Simulation summary

| formula | symmetry | functional | result |
|---|---|---|---|
| cubic thallium cobalt oxide (Tl$_{2}$Co$_{2}$O$_{7}$) | Fd$\bar{3}$m | r2SCAN meta-GGA | calculated least direct gap 0.37 eV |
| tetragonal radium mercury telluride (RaHgTe$_{2}$) | I4/mcm | an optimally tuned hybrid (PBE-based) | tuned share of exact exchange at short range 37.3 %; spread of the Wannier function that it's tuned on 3.46 Å² |
| tetragonal intermetallic Nb$_{3}$Ir | P4/mmm | r2SCAN meta-GGA | bulk modulus 218 GPa |
| trigonal Li$_{3}$SbAs$_{2}$O$_{9}$ | P$\bar{3}$ | r2SCAN+rVV10 | formation energy -1.79 eV/atom |
| cubic potassium mercury cadmium telluride (K$_{8}$Hg$_{3}$CdTe$_{4}$) | Pm$\bar{3}$m | r2SCAN+rVV10 | volume 34.6 Å³/atom |
| Mn8Si | Fmm2 | r2SCAN meta-GGA | shear modulus 58 GPa; Young's modulus 141 GPa |
| monoclinic LaAc$_{4}$Mg$_{2}$AlSi$_{2}$N$_{10}$ | P2$_{1}$/m | HSE06 hybrid DFT | calculated least direct gap 2.12 eV; calculated band gap with spin-orbit coupling 1.82 eV |
| CoRhGe2 | Pmn21 | r2SCAN meta-GGA | volume 14.2 Å³/atom |